## orthorhombic LaYMo2N6 [Amm2], -0.75% isotropic strain within the (010) plane
mBEEF results
calculated band gap: 1.06 eV

## monoclinic Cu2Ga2SO3 [Cm], keeping the Cu2In2SO3 lattice
HSE06 hybrid DFT results
calculated band gap: 1.58 eV

## tetragonal Pt2CuAl [P4/mmm]
r2SCAN+rVV10 results
calculated band gap: 0.00 eV

## AgCuGa2Te3S [Cm], +3% biaxial strain in the (001) plane
HISS results
calculated band gap: 0.80 eV

## trigonal SrGaSb [P3m1]
AM05 results
calculated band gap: 0.20 eV

## In2Ga2P3As [Cmm2]
HSE06 hybrid DFT results
calculated band gap: 1.49 eV

## trigonal Cd4Zn2Se5Te [P3m1], at 0.5 gigapascals
r2SCAN0 results
calculated band gap: 1.69 eV

## monoclinic ScAlB2N4 [Pm]
M05 results
calculated band gap: 4.65 eV

## orthorhombic ZnSiSbAs [I212121]
B1WC results
calculated band gap: 1.07 eV

## monoclinic MoTeSe [Cm]
HSE06 hybrid DFT results
calculated band gap: 1.31 eV

## Nb3In [Cmmm]
PBEsol+DMFT results
calculated band gap: 0.00 eV
observed: Nb3In (Pm-3n): band gap 0 eV (a metal, no gap)

## trigonal CrHfAs2 [P-3m1], +2% equibiaxial strain in (0001), other strain components zero
HSE06 hybrid DFT results
calculated band gap: 0.00 eV